At the HISS level, near-interface Al_Hf in an a-HfO2/a-Al2O3 stack (5.5 Å from interface 2 in a-HfO2, coordinated by 6 O) (remark: one site in one model; a metastable level in HSE06; the same calculation in HSE06 missed its lab check) shows a 0/-1 trap level above the valence band edge of amorphous HfO2 of 1.21 eV.
According to TASK, O vacancy with 2 added H atoms near the amorphous HfO2/amorphous SiO2 interface (distance from interface 1 into the amorphous HfO2: 2.0 Å) (remark: one site in one model; a metastable level in HSE06; the same calculation in HSE06 missed its lab check) has a +2/+1 trap level above the valence band edge of amorphous HfO2 of 4.41 eV and a +1/0 trap level above the valence band edge of amorphous HfO2 of 2.01 eV.